HSE06 predicts that a ScYTe(100) slab (#129) (10.5 Å thick layer) has an electronic density of states near the Fermi level (within about 0.2 eV) of 0.587 states/eV per atom.

optB86b-vdW gives the neutral O interstitial in Ga₂PtRh₃ (#10) (24-atom host supercell) an electronic density of states near the Fermi level (within about 0.4 eV) of 0.695 states/eV per atom.

PBEsol predicts that K2ZrTaO6 (Fm-3m) has an electronic density of states near the Fermi level (within about 0.4 eV) of 0.482 states/eV per atom.

r2SCAN gives Bi-site Ir in Bi₂Ge₃O₉ (#176) (1 of 4 replaced) a substitutional energy of 4.74 eV.